CH3CH2CH2C* → CH3CH2CHC* + H* step on the (001) face of Al/Cu-terminated η2-CuAl, indexed with b < c < a by rev-vdW-DF2 (remark: not checked against measurements) → ΔEr (each adsorbed species calculated separately) 0.53 eV